DFT results

| crystal | symmetry | theory | remark | result |
|---|---|---|---|---|
| Ti3PSe3 | I4132 | r2SCAN | - | optical reflectivity R at 450 nm 33 %; optical reflectivity R at 550 nm 37 %; optical reflectivity R at 633 nm 45 %; optical reflectivity R at 650 nm 47 % |
| triclinic C9H11Br2NO2 | P-1, triclinic | r2SCAN + spin-orbit coupling | - | r2SCAN gap with SOC 2.91 eV |
| monoclinic Ca4RhPd | C2/c, monoclinic | r2SCAN | - | elastic tensor component C11 71.0 GPa; elastic tensor component C12 17.1 GPa; elastic tensor component C13 21.4 GPa; elastic tensor component C22 65.6 GPa; elastic tensor component C23 22.4 GPa; elastic tensor component C33 72.3 GPa |
| tetragonal Tl2TeAt4 | I4/mmm, tetragonal | r2SCAN+rVV10 | - | conduction-band effective mass 0.31 mₑ |
| CrMnCoSi | F-43m | r2SCAN + spin-orbit coupling | - | m_orb(Cr) for M ∥ a -0.012 μB; m_orb(Mn) for M ∥ a 0.016 μB; m_orb(Co) for M ∥ a 0.034 μB |
| triclinic Cd2Fe(PO4)2 | P-1, triclinic | HSE06 | - | calculated smallest direct gap 3.24 eV |
| rhombohedral Y3Pd8Zn | R3m, rhombohedral | r2SCAN | - | E_f -0.7 eV atom⁻¹ |
| orthorhombic VMoB4 | Immm, orthorhombic | r2SCAN | - | atomic volume 8 Å³/atom |
| Hf2PdCu | P4/mmm | r2SCAN | - | mean Hf Bader volume 14.8 Å³; mean Pd Bader volume 21.9 Å³; mean Cu Bader volume 18.0 Å³ |
| AgAlGeTe4 | I-4 | r2SCAN+rVV10 | - | elastic tensor component C16 -0.4 GPa |
| tetragonal VMn2CoIr2Ga2 | P-4m2, tetragonal | r2SCAN | - | shear elastic modulus 85.6 GPa; elastic modulus 222 GPa; negative ratio of transverse to axial strain 0.30; crystallographic density D_x 11.5 g cm⁻³; bulk modulus of elasticity 183 GPa; A^U 1.5 |
| monoclinic FePdPt | C2/c, monoclinic | r2SCAN | - | bulk resistivity times mean free path along the axis where the product is largest 13.9 ×10⁻¹⁶ Ω m²; spin polarization of the current 50 % |
| tetragonal Y2RhIr3Si4 | P-4m2, tetragonal | r2SCAN | - | elastic tensor component C11 322 GPa; elastic tensor component C12 144 GPa; elastic tensor component C13 102 GPa; elastic tensor component C33 303 GPa; elastic tensor component C44 106 GPa; elastic tensor component C66 150 GPa |
| orthorhombic Ca3Zn8Ga3 | Immm, orthorhombic | r2SCAN | - | hyperbolic bandwidth 0.00 eV; average interband ε₂ between 800 and 2500 nm 59 |
| orthorhombic BaNdAuSe2S | Cmcm, orthorhombic | HSE06 | 4f levels left out | calculated smallest direct gap 2.20 eV; calculated band gap with SOC 1.86 eV; calculated min. direct gap (incl. SOC) 2.16 eV |
| rhombohedral LiSc3Pa3S8 | R-3m, rhombohedral | r2SCAN | - | shortest Sc–S bond length 2.59 Å; shortest Li–S bond length 2.64 Å; shortest Pa–S bond length 2.76 Å |